Calculated properties

Q: What does r2SCAN meta-GGA give for Sr2Zr7O16 (R-3)?
A: The bulk modulus K is 187 GPa.

Task: estimate the r2SCAN meta-GGA result for Zn<sub>2</sub>Au<sub>3</sub> (Fdd2, orthorhombic).
Answer: bulk modulus K 137 GPa

Q: What does r2SCAN meta-GGA give for In<sub>5</sub>Pd<sub>6</sub>Sc (Cmmm, orthorhombic)?
A: The bulk modulus K is 133 GPa.

Task: estimate the r2SCAN meta-GGA result for K<sub>2</sub>SmMoO<sub>8</sub>P (Ibca, orthorhombic).
Answer: bulk modulus K 56 GPa

Q: What does r2SCAN+rVV10 give for IrCaBa<sub>2</sub> (Immm, orthorhombic)?
A: The bulk modulus K is 16 GPa.

Task: estimate the r2SCAN+rVV10 result for Hg2TeBr3 (P21/c).
Answer: bulk modulus K 21 GPa

Task: estimate the r2SCAN meta-GGA result for Ga<sub>2</sub>Ca<sub>3</sub>Si<sub>2</sub> (Immm, orthorhombic).
Answer: bulk modulus K 55 GPa

Q: What does r2SCAN+rVV10 give for Cd<sub>2</sub>SeS (P3m1, trigonal)?
A: The bulk modulus K is 58 GPa.

Q: What does r2SCAN meta-GGA give for Rh<sub>4</sub>MgCa<sub>2</sub>As<sub>3</sub> (P-4m2, tetragonal)?
A: The bulk modulus K is 122 GPa.

Q: What does r2SCAN meta-GGA give for InRh<sub>6</sub>Y<sub>5</sub> (Immm, orthorhombic)?
A: The bulk modulus K is 123 GPa.

Task: estimate the r2SCAN meta-GGA result for Pd<sub>2</sub>AgF<sub>6</sub> (C2/m, monoclinic).
Answer: bulk modulus K 16 GPa

Q: What does r2SCAN meta-GGA give for V<sub>5</sub>TaS<sub>2</sub> (Immm, orthorhombic)?
A: The bulk modulus K is 165 GPa.

Task: estimate the r2SCAN+rVV10 result for ZnMgTe<sub>2</sub> (P-4m2, tetragonal).
Answer: bulk modulus K 45 GPa

Q: What does r2SCAN+rVV10 give for C<sub>10</sub>H<sub>22</sub>O<sub>2</sub> (P2<sub>1</sub>/c, monoclinic)?
A: The bulk modulus K is 14 GPa.

Task: estimate the r2SCAN meta-GGA result for CoFe<sub>3</sub>Sc<sub>2</sub> (R-3m, rhombohedral).
Answer: bulk modulus K 127 GPa

Q: What does r2SCAN meta-GGA give for AlMgBa<sub>2</sub> (Imm2, orthorhombic)?
A: The bulk modulus K is 20 GPa.